Calculated properties

Task: estimate the RPBE ΔSCF on r2SCAN+rVV10 geometries result for a surface Ru atom (bonded to 9 Ru, and to Cl of the adsorbate; level with the adsorbate-free surface's top heavy atom; one of 2 alike) beside the adsorbed product of the step BCl3 → BCl2* + Cl* on clean (0001) surface of ruthenium (coverage 0.99 per nm²) (remark: its lab check passed, but had no case like this; the product may have lower forms).
Answer: core-level Ru 3d5/2 binding energy (from the Fermi level, calibrated to one measured line) 279.76 eV and core-level Ru 3d5/2 binding-energy shift (relative to the substrate's own line) -0.24 eV

Q: What does r2SCAN ΔSCF on r2SCAN+rVV10 geometries give for a surface Ru atom (bonded to H, 6 Al and 4 Ru, and to S of the adsorbate; 0.1 Å above the adsorbate-free surface's top heavy atom; one of 2 alike) beside reacted H2S (split into S (on Al and Ru) and 2 × H (on Ru)) on bare (110) face of RuAl (coverage 1.00 per nm²) (remark: its lab check passed, but had no case like this; its calibration, in a metal, may not carry over; other products may be lower)?
A: The core-level Ru 3d5/2 binding energy (from the Fermi level, calibrated to one measured line) is 279.13 eV.